wurtzite aluminium nitride (P63mc), substitutional magnesium impurity at the aluminum site, q = 0, S = 1/2, approximately C_3v symmetry by PBEsol on HSE06 geometries -> net unpaired spin on all aluminum atoms combined 0.02 electrons, net unpaired spin on all magnesium atoms combined 0.02 electrons, net unpaired spin on all nitrogen atoms combined 0.97 electrons
alpha-Al2O3 (R-3c), interstitial W, charge +1, spin 1/2, about Ci symmetry by r²SCAN on HSE06 geometries -> net unpaired spin on all aluminum atoms combined 0.04 electrons, net unpaired spin on all oxygen atoms combined 0.25 electrons, net unpaired spin on all tungsten atoms combined 0.71 electrons
wurtzite gallium mononitride (P63mc), nitrogen interstitial adjacent to a substitutional aluminum impurity at the gallium site, defect charge +2, electron spin 1/2, point symmetry ~C1 by DD-PBE0 on HSE06 geometries -> net unpaired spin on all aluminum atoms combined 0.01 electrons, net unpaired spin on all gallium atoms combined 0.07 electrons, net unpaired spin on all nitrogen atoms combined 0.91 electrons